DFT results

[rev-vdW-DF2] SiO2(101) (α-cristobalite, 4.9 single silanols/nm²), band of the symmetric C-H stretch of CH3 bonded to N (6 modes per cell) at the reacting site before the step O-Mo(NMe2)3* → O-MoH(NMe2)2* + MeN=CH2 (earlier: Mo(NMe2)4 binds at O-H and loses NMe2 as HNMe2), 1.6 nm² per periodic cell (remark: not checked against measurements): out-of-plane IR intensity per cell = 72 km/mol
[HSE06] α-CaF2, La_Ca, N↑ − N↓ equivalent to 0 μB at q = +1 and 1 μB at q = 0 (remark: such energies were too low in their lab check): vertical photoionization energy for electron emission from charge state 0 = 2.50 eV, vertical PL energy, valence band hole captured by the defect at q = 0 = 6.94 eV
[RPBE//rev-vdW-DF2] decomposition of *Mo(CH2CHCH2)4 to *Mo(CH2CHCH2)3 and *CH2CHCH2 on NH-modified Mo(110) (NH coverage 9.1 nm⁻²), slab cell with a surface area of 1.75 nm² (remark: the layer has a lower arrangement that the search missed; any barrier to entering the layer is left out): apparent activation barrier, referenced to the gas-phase reactant = 1.99 eV
[optB88-vdW//rev-vdW-DF2] SiH3CH3 adsorbed on Si-terminated C54-TiSi2(111) precovered with 8.8 Br per nm², 1.36 nm² cell (remark: the same calculation in rev-vdW-DF2 missed its lab check on clean surfaces; the surface itself rearranges; an adsorbed state may be short-lived; the layer has a lower arrangement that the search missed; the search may have missed a lower arrangement of the layer; may include a further rebuilding of the surface; the layer is metastable; it binds differently on the clean surface): ΔΔE_ads vs. clean surface (positive = weaker binding) = 0.06 eV
[LAK ΔSCF on r²SCAN geometries] amorphous indium gallium zinc oxide with an atomic ratio of In:Ga:Zn = 1:1:4, O atom (neighbours Ga at 1.86 Å (which has 4 O), Zn at 1.93 Å (4 O), In at 2.13 Å (3 O); 2.64 Å from the defect) at an O vacancy (charge 0; the missing O was bonded to 1 In and 2 Zn; nearest metals Zn at 1.6 Å, Zn at 1.7 Å, In at 1.8 Å, Zn at 2.8 Å and In at 3.0 Å) (remark: not checked against measurements; a learned potential made the glass): XPS chemical shift ΔE_b of the O 1s level relative to its mean in the defect-free film = -0.41 eV
[r²SCAN+rVV10//rev-vdW-DF2] reaction Ru(cod)(CO)3* → Ru(cod)(CO)2* + CO* on Ru(0001) precovered with 7.5 NH per nm², 1.59 nm² cell, cod: 1,5-cyclooctadiene (remark: the same calculation in rev-vdW-DF2 missed its lab check on clean surfaces' barriers; the layer has a lower arrangement that the search missed; the clean surface's value is doubtful): change in transition-state energy from the clean surface, with both energies relative to the gas = 0.94 eV
[HSE06 ΔSCF on r²SCAN+rVV10 geometries] hydroxylated (0001) surface of α-Al2O3 with a bridging OH density of 15.3 nm⁻², O atom (in a molecule with no bond to the surface; bonded to C; one of 6 alike) of intact adsorbed dicobalt hexacarbonyl tert-butylacetylene, surface coverage 0.73 nm⁻² (remark: its lab check passed, but had no case like this; less sure, as electrons probably drifted into a level that the hole pulls down): binding energy E_b of the oxygen 1s level with respect to the vacuum level of the surface without adsorbates (calibrated to one measured line) = 538.60 eV, XPS chemical shift of O 1s from the substrate component = 4.44 eV
[r²SCAN on HSE06 geometries] GaAs, W_i, charge +2, spin 1, about C3v symmetry, nucleus: As with 4 Ga at 2.38 to 2.47 Å, 5.07 Å from the atom with the most spin, mean of 3 alike: arsenic-75 quadrupolar coupling constant C_Q = 58.6 MHz, local spin population from Voronoi analysis = 0.020 electrons
[HSE06 on r²SCAN geometries] amorphous InZnO_x (In/Zn = 1/5), O atom (neighbours Zn at 1.99 Å (which has 4 O), Zn at 2.02 Å (4 O), Zn at 2.02 Å (4 O), In at 2.21 Å (5 O); 2.44 Å from the defect) at an O vacancy (charge +2; the missing O was bonded to 2 In and 2 Zn; nearest metals Zn at 2.0 Å, In at 2.4 Å, Zn at 2.6 Å, In at 2.9 Å and Zn at 3.3 Å) (remark: such values missed their lab check; a learned potential made the glass; the sign means little, as η is near 1): ¹⁷O QCC (C_Q) = 3.81 MHz, η (EFG) = 0.91
[HSE06 on r²SCAN geometries] amorphous indium gallium zinc oxide with an atomic ratio of In:Ga:Zn = 5:1:3, Zn atom (bonded to 5 O; 3.36 Å from the defect) at an O vacancy holding one H (charge +1; as H on metal; the missing O was bonded to 1 In, 1 Ga and 1 Zn; nearest metals Ga at 1.7 Å, Zn at 1.8 Å, In at 2.3 Å, Zn at 3.4 Å and In at 3.5 Å) (remark: such values missed their lab check; a learned potential made the glass): ⁶⁷Zn quadrupolar coupling constant C_Q = 17.3 MHz
[HSE06 ΔSCF on r²SCAN+rVV10 geometries] hydroxylated m-HfO2(-111) with terminal and bridging OH coverages of 2.3 and 2.3 nm⁻², surface O atom (bonded to Hf, and to Hf of the adsorbate; 0.1 Å above the adsorbate-free surface's top heavy atom) beside reacted Hf(NEt2)4 (turned into C16H41HfN4 (with H from the slab, on O)), surface coverage 0.57 nm⁻² (remark: its lab check passed, but had no case like this; other products may be lower): binding energy E_b of the oxygen 1s level with respect to the vacuum level of the surface without adsorbates (calibrated to one measured line) = 533.90 eV, XPS chemical shift of O 1s from the substrate component = -1.30 eV
[HSE06] Si2CN4 [Aea2, #41], Sn_C (remark: the carriers may be the host's own; a charge may not be stable; the host's gap may be too narrow): (2+/0) thermodynamic transition level above the valence band edge = 0.74 eV, (2+/0) thermodynamic transition level below the conduction band edge = 5.04 eV